{"compound": "amorphous Ga-Zn oxide (Ga:Zn = 1:2)", "system": "Zn atom (bonded to 4 O; 3.26 Å from the defect) at interstitial H (charge -1; as H on metal; nearest metals Zn at 1.7 Å, Zn at 1.8 Å, Zn at 1.9 Å, Zn at 2.6 Å and Zn at 3.3 Å)", "method": "DFT-r2SCAN", "remark": "such values missed their lab check; a learned potential made the glass; usually not the lowest form at this charge", "⁶⁷Zn C_Q [MHz]": 20.6, "EFG tensor asymmetry": 0.41}
{"compound": "a-InGaO (In:Ga = 2:1)", "system": "O atom (neighbours Ga at 1.88 Å (which has 4 O), In at 2.09 Å (5 O), In at 2.13 Å (5 O); 2.59 Å from the defect) at an O vacancy (charge +2; the missing O was bonded to 4 In; nearest metals In at 2.1 Å, In at 2.2 Å, In at 2.4 Å, In at 2.7 Å and In at 3.2 Å)", "method": "r²SCAN with half a core hole", "remark": "such values missed their lab check; a learned potential made the glass", "O K-edge absorption onset shift relative to the same atom without the defect [eV]": -0.50, "O K-edge NEXAFS centroid shift referenced to the same atom without the defect [eV]": 0.15}